DFT results

* O vacancy in the vicinity of the a-InGaZnO4/a-SiO2 interface (model no. 2), site in the amorphous InGaZnO4 film, 5.2 Å off interface 1, bonds to 1 gallium, 1 indium and 2 zinc: hybrid DFT (HSE06) (remark: one site in one model; a metastable level; the glass itself may hold the carrier; not converged with the cell's size; this method missed its lab check) E(+1/0) − E_V, with E_V of amorphous InGaZnO4 2.04 eV, E_CBM(a-InGaZnO4) − ε(+1/0) 0.58 eV, E(+1/0) − E_V, with E_V of amorphous SiO2 3.49 eV, E_CBM(a-SiO2) − ε(+1/0) 3.98 eV